Calculated properties

triclinic Zn2Ga5Al4 (P-1) by DFT (r2SCAN) → volume 16.3 Å³ per atom